Computed values

At the PBE+D3(BJ) level, a freestanding sheet of rhombohedral bismuth telluride Bi2Te3 (R-3m) (1-layer-thick film) shows an IP of 5.37 eV. When Bi2Te3 (R-3m) is measured, the ionisation energy is 5.3 eV (photoemission threshold).